Computed values

AgTcO4 [I4_1/amd] was studied in r2SCAN+rVV10, where its enthalpy of formation equals -1.20 eV atom⁻¹.